Computed values

* polar orthorhombic HfO2 (Pca21), pair made of a C dopant on an O site and a Sc dopant on a Hf site (C_O–Sc_Hf), charge 0, spin 1/2, on the O site with 3 Hf at a mean 2.10 Å, about C1 symmetry, nucleus: O with 1 C at 1.42 Å, 1 Sc at 2.06 Å and 1 Hf at 2.14 Å, 1.42 Å from the atom with the most spin: HSE06 (remark: this charge is never the stable one; the electron may be partly the host's own) principal ¹⁷O hyperfine value (smallest in size) 5.84 MHz, principal ¹⁷O hyperfine value (middle in size) 7.15 MHz, principal ¹⁷O hyperfine value (largest in size) -51.8 MHz, core-polarization part of the isotropic ¹⁷O hyperfine coupling 15.1 MHz